DFT results

- PbSn3Cd4 (I-42m, tetragonal): DFT (PBEsol) theoretical density 8.167 g/cm^3, avg. NN distance r_NN 2.941 Å, lattice parameter a 8.192 Å, lattice parameter c 6.138 Å, average of the 6 shortest interatomic distances from the Cd site 3.065 Å
- ZrNiO3 (R3c, rhombohedral): DFT (PBEsol) (remark: doubtful) harmonic average of the effective mass of holes over crystal directions 6.014 m_0
- YLa3O6 (Pm, monoclinic), -1.5% isotropic strain within the (001) plane: BLYP strain energy 1.825 meV per atom, direction-averaged in-plane stress σ_ip (positive for tension) -1.182 GPa
- yttrium oxide (R-3c, rhombohedral): HSE06 hybrid DFT calculated smallest valence-to-conduction band gap at the same k-point 6.220 eV [experiment: Y2O3 (cubic, Ia-3): band gap = 5.6 eV]